atomic H adsorbed on Al-terminated RuAl(100) precovered with 11.2 CO per nm² (1.07 nm² cell) was studied in rev-vdW-DF2 (remark: an adsorbed state may be short-lived), where its shortest bond from adsorbate H to surface Ru equals 1.68 Å. Within rev-vdW-DF2, SiH(CH3)3 adsorbed on Ru(0001) precovered with 11.8 F per nm² (1.02 nm² cell) is found to have a shortest bond from adsorbate H to surface Ru of 1.83 Å, a C-Si bond length within the adsorbate of 1.86 Å and a Si-H bond length within the adsorbate of 1.69 Å.